{"compound": "L12 MnNi3", "method": "PBEsol", "N(E) within ~0.2 eV of EF [states/eV per atom]": 1.121, "mean carrier speed at the Fermi energy [10⁵ m/s]": 2.225, "spin polarization around the Fermi energy [%]": 12.18, "highest spin magnetic moment among all atomic sites [μ_B]": 2.963, "expt.": "ordered moment 3.18 μB (powder, for Mn, ordered, W = 0.905, neutron diffraction)"}
{"compound": "Al2Cu", "space_group": "Immm", "system": "(001) surface, 8.3 Å film", "method": "RPBE", "N(E) within ~0.2 eV of EF [states/eV per atom]": 0.266}
{"compound": "NaSn2As2", "space_group": "R-3m", "method": "r2SCAN", "N(E) within ~0.2 eV of EF [states/eV per atom]": 0.296}
{"compound": "TaWMoS6", "space_group": "Cm", "system": "2D slab, 1 layer", "method": "PBE+D3(BJ)", "N(E) within ~0.2 eV of EF [states/eV per atom]": 0.361}
{"compound": "HfW2CrN2", "space_group": "P4mm", "system": "(110) surface, 4.3 Å film", "method": "LDA", "remark": "doubtful", "N(E) within ~0.2 eV of EF [states/eV per atom]": 0.706}
{"compound": "NbMo2", "space_group": "P-3m1", "method": "rVV10", "N(E) within ~0.2 eV of EF [states/eV per atom]": 0.550}
{"compound": "PtPdSi", "space_group": "C2/m", "method": "PBEsol", "N(E) within ~0.2 eV of EF [states/eV per atom]": 0.313}
{"compound": "LaSbTe", "space_group": "P4/nmm", "method": "MS2", "remark": "doubtful", "N(E) within ~0.2 eV of EF [states/eV per atom]": 0.143}
{"compound": "TaSn2S5Se", "space_group": "Cm", "system": "2D slab, 1 layer", "method": "r2SCAN+rVV10", "N(E) within ~0.2 eV of EF [states/eV per atom]": 0.204}
{"compound": "fluorite-type PtAl2", "space_group": "Fm-3m", "system": "(110) surface, 8.3 Å film", "method": "PBEsol", "N(E) within ~0.2 eV of EF [states/eV per atom]": 0.437}
{"compound": "(11-20)-oriented TiAlN2 surface", "space_group": "P3m1", "system": "9.5 Å film", "method": "PBEsol", "N(E) within ~0.2 eV of EF [states/eV per atom]": 0.410}
{"compound": "CoNiB2", "space_group": "Pmn21", "method": "LDA", "N(E) within ~0.2 eV of EF [states/eV per atom]": 0.451}
{"compound": "Ir", "system": "(111) film, about 11 Å thick, with Pd for the outermost Ir", "method": "RPBE", "N(E) within ~0.2 eV of EF [states/eV per atom]": 1.079}
{"compound": "(010)-oriented Zr3WRu2Si3 surface", "space_group": "Amm2", "system": "17.8 Å film", "method": "r2SCAN", "N(E) within ~0.2 eV of EF [states/eV per atom]": 0.494}
{"compound": "FeNiB2", "space_group": "Pmc21", "system": "(010) surface, 3.9 Å film", "method": "r2SCAN", "N(E) within ~0.2 eV of EF [states/eV per atom]": 0.408, "spin polarization around the Fermi energy [%]": -35.66, "highest spin magnetic moment among all atomic sites [μ_B]": 2.204}
{"compound": "(100)-oriented rutile vanadium dioxide surface", "space_group": "P42/mnm", "system": "11.3 Å film", "method": "WC", "N(E) within ~0.2 eV of EF [states/eV per atom]": 0.460, "spin polarization around the Fermi energy [%]": 83.86, "highest spin magnetic moment among all atomic sites [μ_B]": 1.229}
{"compound": "Nb2C", "system": "(10-10) film, about 11 Å thick, with Ta for the outermost Nb", "method": "PBE", "N(E) within ~0.2 eV of EF [states/eV per atom]": 0.771}
{"compound": "(110)-oriented tetragonal tungsten disilicide surface", "system": "11.4 Å film", "method": "PBE", "N(E) within ~0.2 eV of EF [states/eV per atom]": 0.497}
{"compound": "(100)-oriented nickel monosilicide surface", "space_group": "Pmmn", "system": "7.4 Å film", "method": "PBEsol", "N(E) within ~0.2 eV of EF [states/eV per atom]": 0.435}
{"compound": "NiH", "space_group": "Fm-3m", "system": "(001) surface, 5.6 Å film", "method": "PBE", "remark": "doubtful", "N(E) within ~0.2 eV of EF [states/eV per atom]": 0.622}
{"compound": "VCrAs2", "space_group": "Pmc21", "method": "r2SCAN", "N(E) within ~0.2 eV of EF [states/eV per atom]": 0.750}
{"compound": "(110)-oriented NiRu surface", "space_group": "P4/mmm", "system": "10.9 Å film", "method": "RPBE", "N(E) within ~0.2 eV of EF [states/eV per atom]": 1.490}
{"compound": "TiFe", "system": "film, in (110) orientation,, about 12 Å thick", "method": "r2SCAN", "N(E) within ~0.2 eV of EF [states/eV per atom]": 0.568}
{"compound": "ordered TiSi0.5Ge0.5", "space_group": "C2/m", "method": "PBEsol", "N(E) within ~0.2 eV of EF [states/eV per atom]": 0.513}
{"compound": "(001)-oriented Pt2Mo-type VNi2 surface", "system": "11.3 Å film", "method": "LDA", "N(E) within ~0.2 eV of EF [states/eV per atom]": 1.195}
{"compound": "ScHfRu2", "space_group": "P4/mmm", "system": "(110) surface, 4.6 Å film", "method": "PBEsol", "N(E) within ~0.2 eV of EF [states/eV per atom]": 1.063}
{"compound": "(11-20)-oriented ZnSnAsSb surface", "space_group": "R3m", "system": "6.4 Å film", "method": "PBEsol", "remark": "doubtful", "N(E) within ~0.2 eV of EF [states/eV per atom]": 0.267}
{"compound": "NaMoO2", "space_group": "R-3m", "system": "(11-20) surface, 8.5 Å film", "method": "r2SCAN", "N(E) within ~0.2 eV of EF [states/eV per atom]": 0.348}
{"compound": "(11-20)-oriented TiMoN surface", "space_group": "P3m1", "system": "7.5 Å film", "method": "PBEsol", "N(E) within ~0.2 eV of EF [states/eV per atom]": 0.676}
{"compound": "RhSi", "space_group": "P21/c", "system": "(001) surface, 7.7 Å film", "method": "PBE", "N(E) within ~0.2 eV of EF [states/eV per atom]": 0.399}
{"compound": "(11-20)-oriented hexagonal vanadium diboride surface", "system": "4.5 Å film", "method": "MS2", "N(E) within ~0.2 eV of EF [states/eV per atom]": 0.458}
{"compound": "(100)-oriented tin antimonide surface", "space_group": "Pmna", "system": "12.0 Å film", "method": "PBE", "remark": "doubtful", "N(E) within ~0.2 eV of EF [states/eV per atom]": 0.428}